Calculated properties

α-cristobalite SiO2(101) with 4.9 single silanols per nm², reaction O-AlMe(OiPr)* + NH3 → O-AlMe(NH2)* + iPrOH (co-reactant's ligand exchange; following O-H* + AlMe2(OiPr) → O-AlMe(OiPr)* + CH4; the grafted Al is bonded to one O and one OH of the surface), 1.63 nm² cell by RPBE//r2SCAN+rVV10 (remark: r2SCAN+rVV10 missed its lab check on barriers) => forward barrier from the adsorbed state 0.85 eV, transition state energy E_TS referenced to the non-interacting reactants 0.22 eV, reverse barrier height measured from the adsorbed product state 0.09 eV
decomposition of SiH3N(CH3)2* to N(CH3)2* + SiH3* on t-MoSi2(112) with Si termination and a precoverage of 6.5 Br/nm², slab cell with a surface area of 1.24 nm² by rev-vdW-DF2 (remark: this method missed its lab check on clean surfaces' barriers; the layer has a lower arrangement that the search missed; the barrier may be too high, as the path starts above the reactants' lowest state; the surface itself rearranges) => apparent activation barrier, referenced to the gas-phase reactant 1.37 eV, change in apparent activation energy relative to the clean surface, both measured from the gas phase 2.20 eV
SiHCl3* → SiHCl2* + Cl* over Si-terminated Mo3Si(110) in the presence of 3.7 N(CH3)2 per nm², slab cell with a surface area of 1.35 nm² by RPBE//rev-vdW-DF2 (remark: the barrier may be too high, as the path starts above the reactants' lowest state; the search may have missed a lower arrangement of the layer; a lower path may have been missed; DFT didn't follow the whole path) => apparent activation barrier, referenced to the gas-phase reactant 2.45 eV
gas-phase formation of a rearranged NiPr2⁺ ion via e⁻ + MoF5(NiPr2) → MoF5 + NiPr2⁺ + 2e⁻ by r2SCAN-D4//ωB97X-D3(BJ) (remark: not checked against measurements) => thermochemical threshold E_th(0 K) 6.92 eV
adsorbed Mo monomer on Au(111) stretched biaxially by 1.5% by r2SCAN+rVV10 => shortest distance to an Au atom at the most stable adsorption site 2.71 Å, height above the topmost atom of the clean surface at the most stable adsorption site 1.99 Å, Bader charge at the lowest-energy site 0.70 e, absolute Hirshfeld spin moment of the adatom at its most stable site 4.12 μB, E_hcp − E_fcc 0.038 eV
amorphous SiO2 on an amorphous InGaZnO4 substrate, In atom (bonded to 3 O at 2.03 to 2.18 Å and 1 In at 2.75 Å; 2.9 Å from the defect's centre; 1.1 Å into the amorphous InGaZnO4 from the interface) at an O vacancy with added H (charge +1; 1.3 Å into the amorphous SiO2 from the interface) in a stack by r2SCAN ΔSCF on HSE06 geometries (remark: atoms' shifts narrowly missed their lab check; one small model of the interface; includes a wider rearrangement of the stack; atoms move off their sites; the passivant doesn't stay bonded at the defect; a lower structure may be missing) => In 3d core-level shift with respect to the mean binding energy in the interior of a-InGaZnO4 without the defect 0.69 eV
β-Ga2O3, Zn-Cl pair (Zn_Ga–Cl_O), energetically preferred configuration in each charge state by HSE06 (remark: the supercell may bias an open shell's anisotropy; a charge isn't stable at this strain; not checked against measurements) => thermodynamic transition level ε(+1/0) relative to the valence band maximum under -2% biaxial strain in the (001) plane 0.395 eV
wurtzite GaN (P63mc), B on Ga's site next to a vacancy of Ga, charge -2, C1 symmetry, atom: the defect's B, with 4 N as neighbours by r2SCAN (remark: the defect has a further local mode, which wasn't calculated) => single-atom spring constant k_max along the stiffest direction with all other atoms clamped 19.1 eV/Å², middle eigenvalue of the on-site force-constant matrix with all other atoms held fixed 16.0 eV/Å², self-force constant along the softest principal axis with the rest of the lattice frozen 13.8 eV/Å²